PET-OMat-S (machine-learned potential) gives Cd4MgSeTe4 in R3m a lowest optical phonon at the zone centre (negative if imaginary) of 19.93 cm⁻¹, a mean lattice thermal conductivity at 300 K of 3.882 W/(m K), a lattice thermal conductivity across the c axis at 300 K of 4.078 W/(m K) and a mean lattice thermal conductivity at 300 K with a single isotope of each element of 3.941 W/(m K).